First-principles data

HSE06 gives Zn<sub>2</sub>SiTe<sub>4</sub> in P-42m a computed band gap of 0.53 eV. HSE06 gives Mo<sub>3</sub>SeBr<sub>7</sub> in P3m1 a computed band gap of 2.06 eV. r²SCAN+rVV10 gives Hg3Te2Br2 in I213 a computed band gap of 1.93 eV. Experimentally, Hg3Te2Br2 (I213) has a band gap of 2.7 eV (cubic). r²SCAN predicts that LaYSc2Co in P4/mmm has a computed band gap of 0.00 eV. r²SCAN gives Y2Sc2CBi2 in I4/mmm a computed band gap of 0.00 eV. r²SCAN predicts that AlIn<sub>2</sub>N<sub>3</sub> in Cmc2<sub>1</sub> has a computed band gap of 1.36 eV. HSE06 gives ReH<sub>6</sub>Cl<sub>12</sub> in P-1 a computed band gap of 1.06 eV. HSE06 gives ordered Mg<sub>0.5</sub>Zn<sub>0.5</sub>Mn<sub>2</sub>S<sub>4</sub> in I-4m2 a computed band gap of 0.00 eV. r²SCAN gives InMoIr<sub>2</sub> in P4/mmm a computed band gap of 0.00 eV. HSE06 predicts that CuLi<sub>7</sub>Si<sub>2</sub> in Pnma has a computed band gap of 0.00 eV. HSE06 gives MoKFr<sub>2</sub>F<sub>6</sub> in Fm-3m a computed band gap of 4.02 eV. HSE06 gives C14H10N4 in P-1 a computed band gap of 3.46 eV. HSE06 predicts that Sr2CuWO6 in I4/m has a computed band gap of 3.68 eV. r²SCAN predicts that Al<sub>3</sub>ZnSc<sub>3</sub>Ge<sub>2</sub> in P-62m has a computed band gap of 0.00 eV. HSE06 predicts that Zn<sub>3</sub>CaBa<sub>2</sub>F<sub>12</sub> in R-3m has a computed band gap of 6.80 eV. HSE06 gives CdSrCl<sub>4</sub> in I4<sub>1</sub>/a a computed band gap of 5.43 eV. HSE06 predicts that Cd<sub>2</sub>K<sub>2</sub>F<sub>7</sub> in Cmmm has a computed band gap of 0.00 eV. HSE06 gives Er<sub>2</sub>SmNa<sub>3</sub>Te<sub>6</sub> in C2/m (remark: 4f levels left out) a computed band gap of 1.77 eV. HSE06 predicts that Sn<sub>2</sub>La<sub>4</sub>C in I4/mmm has a computed band gap of 0.00 eV. HSE06 predicts that C<sub>12</sub>H<sub>12</sub>Cl<sub>2</sub>CuN<sub>8</sub>O<sub>8</sub> in C2/m has a computed band gap of 2.90 eV. HSE06 gives C4H6N6O in Cc a computed band gap of 5.38 eV. HSE06 predicts that C<sub>9</sub>H<sub>11</sub>ClCu<sub>2</sub>O<sub>10</sub> in Cmcm has a computed band gap of 4.00 eV. HSE06 predicts that NbOIBr in C2 has a computed band gap of 1.63 eV. HSE06 predicts that CuN<sub>2</sub>F<sub>2</sub> in C2/m has a computed band gap of 4.94 eV.